Calculated properties

Within r2SCAN, with a whole hole, perovskite CaHfO3 (element: O, hole: whole) is found to have a first inflection of the O K edge with a whole hole of 532.4 eV, a first peak of the O K edge with a whole hole of 532.9 eV, a cross-section at the first peak of the O K edge with a whole hole of 1.213 Mb and a tallest peak of the O K edge with a whole hole of 532.9 eV.
rhombohedral Ba6SnNb4O18 (R-3m, #166) (element: O, hole: whole) was studied in r2SCAN, with a whole hole, where its first inflection of the O K edge with a whole hole equals 530.7 eV, its first peak of the O K edge with a whole hole equals 531.4 eV, its cross-section at the first peak of the O K edge with a whole hole equals 0.873 Mb and its tallest peak of the O K edge with a whole hole equals 535.2 eV.
cubic Sc3InO (Pm-3m, #221) (element: O, hole: whole) was studied in r2SCAN, with a whole hole, where its first inflection of the O K edge with a whole hole equals 532.1 eV, its first peak of the O K edge with a whole hole equals 532.6 eV, its cross-section at the first peak of the O K edge with a whole hole equals 1.136 Mb and its tallest peak of the O K edge with a whole hole equals 535.5 eV.